Simulation summary

crystal  space group  method  N(E) within ~0.4 eV of E_F [states/eV per atom]
La2SbBi  R-3m, No. 166  LDA  0.194